Calculated properties

1. SnCdSeTe (R3m): DFT (r2SCAN) (remark: doubtful: it includes the strain energy of another functional's geometry) formation energy -0.41 eV/atom
2. NaPAsI (P4mm): PBEsol+SOC hole mass (harmonic mean over directions) 0.857 m_e
3. MoWSe2Te2 (P-6m2): DFT (LDA) (remark: doubtful: it includes the strain energy of another functional's geometry) formation energy -0.38 eV/atom
4. CoNiSi2 (Pmc21), -1.6% biaxial strain in the (001) plane: GFN1-xTB (tight binding) energy relative to the unstrained cell 3.124 meV/atom, mean in-plane stress, positive in tension -2.314 GPa
5. ScYAl2O6 (Imm2): DFT (r2SCAN) formation energy -3.55 eV/atom
6. ZrRuSi (P-62m): DFT-PBEsol density of states within about 0.2 eV of the Fermi level 0.440 states/eV per atom
7. In5GaN6 (Cm): DFT (LDA) volume 14.3 Å³/atom
8. TaAs (I41md), on the lattice of TaP: PET-MAD-S 1.6+D3(BJ) (machine-learned potential) shear modulus (Hill average) 141.5 GPa, Young's modulus (Hill average) 364.5 GPa, elastic constant C11 468.0 GPa, elastic constant C12 228.7 GPa, elastic constant C13 202.3 GPa, elastic constant C33 395.0 GPa